Calculated properties

- ordered Ba$_{0.5}$Ca$_{0.5}$HfO$_3$ [No. 123]: PBEsol (remark: without LO-TO splitting) highest phonon wavenumber at q = 0 (without LO–TO splitting) 817 cm⁻¹
- AgCuCl2 [P3m1], -2.4% biaxial strain in the (0001) plane: PBE length of lattice vector a 3.844 Å, unit cell dimension c 7.080 Å, ρ 4.443 g cm⁻³, average distance from each atom to its closest neighbor 2.368 Å, minimum first-shell distance around Cl 2.282 Å, maximum distance from Cl to its first-shell neighbors 2.533 Å
- Ag4CuInSn2 [Pm]: PET-OMat-S (machine-learned potential) (remark: without LO-TO splitting) highest phonon wavenumber at q = 0 (without LO–TO splitting) 149 cm⁻¹
- InBNSb [No. 156], (0001) biaxial strain, ε = -1.2%: r2SCAN+SOC N(E) within ~0.2 eV of E$_F$ 0.111 states/eV per atom